We ran r2SCAN+rVV10 on MgTeO4 in Cmmm, orthorhombic and found that its effective hole mass mh* along the direction of largest mass is 2.19 m_e, its separation ΔE between the top valence band and the next lower band at the hole band edge is 0.75 eV, its min[E_CB2(k) − E_CB1(k)] for k near the CBM is 2.53 eV, its minimum energy spacing between the highest and second-highest valence bands near the band edge is 0.68 eV, its magnitude of the exchange splitting of the conduction band edge is 0.00 eV and its absolute VBM offset between spin channels is 0.00 eV.
We ran optB86b-vdW on MgCdBr4 in R-3m and found that its formation energy per atom is -1.2 eV per atom.
We ran r2SCAN+rVV10 on YAuO2 in P6_3/mmc, hexagonal and found that its mean atomic volume is 16 Å³ per atom.
When ScRu2Si2 in I4/mmm, tetragonal is calculated with PBEsol, at 300 K with vibrations, the atomic volume at 300 K with phonon contributions (PBEsol) is 15.60 Å³ per atom.
We ran r2SCAN meta-GGA on ZrNCl in P4/nmm, tetragonal and found that its net spin moment is 0.0 μB/atom.
When MgCdS2 in R-3m, rhombohedral is calculated with HSE06 hybrid DFT, the calculated direct band gap is 2.63 eV, the mass density is 4.40 g/cm^3 and the signed distance to the hull of all other phases (positive above) is 86 meV/atom.
When Tl4BaI6 in C2/m, monoclinic is calculated with r2SCAN+rVV10, the mass density is 5.71 g/cm^3 and the E_coh is 2.90 eV per atom.
We ran r2SCAN+rVV10 on monoclinic Li2ZrO3 in C2/c and found that its effective hole mass mh* along the direction of largest mass is 2.95 m_e, its separation ΔE between the top valence band and the next lower band at the hole band edge is 0.12 eV, its minimum energy separation to the next conduction band for states near the CBM is 1.14 eV, its minimum energy spacing between the highest and second-highest valence bands near the band edge is 0.06 eV, its magnitude of the exchange splitting of the conduction band edge is 0.00 eV and its absolute VBM offset between spin channels is 0.00 eV.
When Ba5Ga in P4/mmm, tetragonal is calculated with r2SCAN meta-GGA, the mean atomic volume is 55 Å³ per atom.
We ran PBEsol, quasi-harmonic to first order on Zr3As in Pnma, orthorhombic and found that its direction-averaged linear CTE at 300 K from PBEsol is 7.4 ×10⁻⁶ K⁻¹, its average αL (PBEsol, 300–1000 K) is 7.9 ×10⁻⁶ K⁻¹, its GGA-PBEsol mean Grüneisen coefficient at 300 K is 1.37 and its PBEsol temperature derivative of pressure at constant volume at 300 K is 2.71 MPa/K.
We ran r2SCAN+rVV10 on RbHgScSe3 in Cmcm, orthorhombic and found that its frequency of the lowest Γ-point optical mode is 32 cm^-1 and its maximum zone-center phonon frequency with LO-TO splitting is 262 cm^-1.
We ran r2SCAN meta-GGA on SrBON in P21/c and found that its effective hole mass mh* along the direction of largest mass is 20.75 m_e, its separation ΔE between the top valence band and the next lower band at the hole band edge is 0.05 eV, its minimum energy separation to the next conduction band for states near the CBM is 0.51 eV, its minimum energy spacing between the highest and second-highest valence bands near the band edge is 0.00 eV, its magnitude of the exchange splitting of the conduction band edge is 0.00 eV and its absolute VBM offset between spin channels is 0.00 eV.
We ran r2SCAN+rVV10 on LaPtSb in P6_3/mmc, hexagonal and found that its formation energy per atom is -1.3 eV per atom.
We ran r2SCAN+rVV10 on NH4I phase III and found that its pressure coefficient of the mean refractive index is 40.70 10⁻³ per GPa, its maximum stress-optic coefficient is 5 per TPa, its largest longitudinal-mode acousto-optic figure of merit is 26.99 10⁻¹⁵ s³/kg and its Brillouin figure (n⁷p²/ρv)_max is 354.5 10⁻⁹ m² s/kg.
When CaMnZnAs2 in P3m1 is calculated with HSE06 hybrid DFT, the calculated band gap Eg is 1.3 eV.
When LaNiPt4 in P-6m2, hexagonal is calculated with r2SCAN meta-GGA, the mass density is 15.17 g/cm^3, the signed distance to the hull of all other phases (positive above) is 22 meV/atom, the E_coh is 5.97 eV per atom and the density of states at the Fermi level is 0.69 per eV per atom.